With HSE, we obtain for trigonal Ra2BaO3 (space group P-3m1, #164) a calculated minimum direct band gap of 3.18 eV.

Calculations on AgSbSiO5 (space group C2/c) with r2SCAN0 yield a calculated minimum direct band gap of 4.35 eV, a theoretical density of 5.86 g/cc and an energy above the lowest-energy combination of other phases of 26 meV atom⁻¹.

With r²SCAN, we obtain for orthorhombic Ba3Cu2O5 (space group Immm, #71) a calculated minimum direct band gap of 1.08 eV.

With HSE, we obtain for tetragonal HoZnAsO (space group P4/nmm, #129) (remark: 4f levels left out) a calculated minimum direct band gap of 1.77 eV.